Calculations on the (131) surface of MoCr3 [Cmcm] (no spin) with LDA yield a work function φ of 4.17 eV.
With r²SCAN+rVV10, we obtain for ZnAlON [Pmc21] a formation energy per atom of -1.73 eV/atom.
Calculations on hexagonal ordered Ga0.75Al0.25Se [#186] with r²SCAN's bands fitted to HSE06's (with spin-orbit coupling) yield an input bandgap (HSE06+SOC) of 1.80 eV.
With r2SCAN, we obtain for cubic intermetallic VCo7 [#225] a cell volume per atom of 11.0 Å^3/atom.